First-principles data

RhMoTaTi (space group F-43m) by PBEsol (remark: without LO-TO splitting) → highest zone-center phonon frequency 246 cm-1
Na5HCl4 (space group R-3m) by PBEsol+D3 → mean electron effective mass 0.39 m_e
BaSr2Pd2 (space group Cmc21) by LDA → density of states within about 0.2 eV of the Fermi level 0.464 states/eV per atom
InGa5Al2Sb8 (space group P1), neutral In-on-Al antisite (site 1 of 2), 32-atom cell by SCAN0 → calculated widest gap near the Fermi level 1.131 eV, calculated gap between filled and empty levels 1.131 eV
InGa3Al4As8 (space group Pm), neutral In vacancy, 64-atom cell, from the pure elements by MACE-MPA-0 (machine-learned potential) → formation energy 2.18 eV
SbAlTe3 (space group P21/m), (010) surface, 8.1 Å film by PBEsol → ionization energy 5.26 eV
AlGa4Pt3La2 (space group P-4m2), Ba_La, 1-in-8 replacement by r²SCAN+SOC → density of states within about 0.4 eV of the Fermi level 0.520 states/eV per atom
Hg4CdSTe4 (space group Imm2) by Stillinger-Weber (force field) → volume 31.8 Å³/atom